Calculated properties

Ta3TiN2 in P3m1 was studied in PET-OMat-S (machine-learned potential), where its B0 equals 238 GPa.

Within PET-OMat-S (machine-learned potential), In2PSb in I-42d is found to have a B0 of 46 GPa.

Within HISS, Al1 Cu2 Mg8 Zn1 in #89 is found to have a B0 of 51 GPa.

Be4 Mg2 S5 Se1 in #1 was studied in DFT-PBEsol, where its B0 equals 78 GPa.

Within PET-OMat-S (machine-learned potential), Co5 Ir1 Ni3 in #157 is found to have a B0 of 162 GPa.

Al4 Ga1 N5 in #71 was studied in DFT-PBEsol, where its B0 equals 258 GPa.

Ag4 Ca1 Zn1 in #216 was studied in MACE-MPA-0 (machine-learned potential), where its B0 equals 59 GPa.

Within DFT-PBEsol, Cd6 S3 Se2 Te1 in #12 is found to have a B0 of 72 GPa.

Cd3 Mg4 O7 in #139 was studied in PET-OMAD-S (machine-learned potential), where its B0 equals 141 GPa.

Within DFT-HSE06, MgCu2Sn2 in C2/m is found to have a B0 of 65 GPa.

Nb1 Si1 W1 in #59 was studied in DFT-PBEsol, where its B0 equals 233 GPa.

Within DFT (LDA), Cu2 Zn1 Zr1 in #225 is found to have a B0 of 154 GPa.

As2 In5 P3 in #119 was studied in GFN1-xTB (tight binding), where its B0 equals 62 GPa.

Hf4 Si4 Ta3 W1 in #121 was studied in PET-OMat-S (machine-learned potential), where its B0 equals 167 GPa.

Within SevenNet-l3i5+D3(BJ) (machine-learned potential), Bi1 S6 Sb2 Sc1 in #160 is found to have a B0 of 39 GPa.

Within PET-OMat-S (machine-learned potential), MgNi2In in P4/mmm is found to have a B0 of 107 GPa.

Within DFT-PBEsol, Hg1 S6 Se2 Zn7 in #156 is found to have a B0 of 71 GPa.

PbGeSi4 in P3m1 was studied in DFT-HSE06, where its B0 equals 73 GPa.

Within DFT-PBEsol, Al1 In1 N4 Sc2 in #156 is found to have a B0 of 148 GPa.

Within DFT-PBEsol, Al4NP2Bi in Pmm2 is found to have a B0 of 75 GPa.

Ag1 Ba2 Cu1 O3 in #8 was studied in MACE-MPA-0+D3(BJ) (machine-learned potential), where its B0 equals 47 GPa.

RbCuAg2TeSe in Cm was studied in DFT (LDA), where its B0 equals 20 GPa.

P4 Sc1 Y4 Zr3 in #12 was studied in MACE-MPA-0 (machine-learned potential), where its B0 equals 93 GPa.

TiZrCrMo3 in R3m was studied in DFT-PBEsol, where its B0 equals 203 GPa.